DFT results

With rev-vdW-DF2, we obtain for a (110)-oriented CaMgY2 surface [P4/mmm, tetragonal] (10.6 Å thick film) an electronic density of states near the Fermi level (within about 0.2 eV) of 1.570 states/eV per atom. With DFT-r2SCAN, we obtain for a (10-10)-oriented TaIrCo surface [P63/mmc, hexagonal] (14.6 Å thick film) an electronic density of states near the Fermi level (within about 0.2 eV) of 0.695 states/eV per atom. Calculations on a (001)-oriented Au12Ge surface [Im-3, cubic] (11.5 Å thick film) with DFT-PBEsol (remark: doubtful) yield an electronic density of states near the Fermi level (within about 0.2 eV) of 0.393 states/eV per atom. Calculations on Ta3Ru2Al [P4/mmm, tetragonal] with HSE12s+SOC yield an electronic density of states near the Fermi level (within about 0.2 eV) of 0.447 states/eV per atom. Calculations on PdAuIn4 [P4/mmm, tetragonal] with DFT (LDA) yield an electronic density of states near the Fermi level (within about 0.2 eV) of 0.353 states/eV per atom. Calculations on a (100)-oriented Ti3Bi surface [I4/mcm, tetragonal] (10.7 Å thick film) with DFT (LDA) yield an electronic density of states near the Fermi level (within about 0.2 eV) of 1.331 states/eV per atom. With DFT (LDA), we obtain for MgCo3Al2 [P4/mmm, tetragonal] an electronic density of states near the Fermi level (within about 0.2 eV) of 0.552 states/eV per atom. Calculations on a (101)-oriented La2Sc4Ge3O2 surface [I4/mmm, tetragonal] (12.6 Å thick film) with optPBE-vdW yield an electronic density of states near the Fermi level (within about 0.2 eV) of 0.712 states/eV per atom. Calculations on W6Mo [I4/mmm] with OFR2 yield an electronic density of states near the Fermi level (within about 0.2 eV) of 0.481 states/eV per atom. With DFT-PBEsol, we obtain for a (10-10)-oriented ScTiIr surface [P-62m, hexagonal] (15.0 Å thick film) an electronic density of states near the Fermi level (within about 0.2 eV) of 1.225 states/eV per atom. With DFT-HSE06, we obtain for a (110)-oriented Sn2SSe2Te surface [Imm2, orthorhombic] (10.9 Å thick film) an electronic density of states near the Fermi level (within about 0.2 eV) of 0.215 states/eV per atom. With DFT-r2SCAN, we obtain for a (010)-oriented WMoIrAg surface [Pmm2, orthorhombic] (15.7 Å thick film) an electronic density of states near the Fermi level (within about 0.2 eV) of 0.762 states/eV per atom. With r²SCAN+D3(BJ)-ATM, we obtain for a (110)-oriented MgY2Sc surface [P4mm, tetragonal] (14.9 Å thick film) an electronic density of states near the Fermi level (within about 0.2 eV) of 1.515 states/eV per atom. With DFT-r2SCAN, we obtain for a slab cut parallel to the (11-20) plane of BaYZn2Ge2 (film thickness ~8 Å, plane indexed on the ordered lattice, Hg replacing the outermost Zn atoms) an electronic density of states near the Fermi level (within about 0.2 eV) of 0.604 states/eV per atom. With DFT-r2SCAN, we obtain for a (0001)-oriented Sr3MnN3 surface [P63/m, hexagonal] (5.2 Å thick film) an electronic density of states near the Fermi level (within about 0.2 eV) of 0.470 states/eV per atom, a spin polarisation of the electronic states near the Fermi level of 98.62 % and a maximum local spin moment of 0.552 Bohr magnetons. Calculations on the (110) surface of Ag4Si [P-421c] (7.7 Å film) with SCC-DFTB (tight binding) (remark: doubtful) yield an electronic density of states near the Fermi level (within about 0.2 eV) of 0.309 states/eV per atom.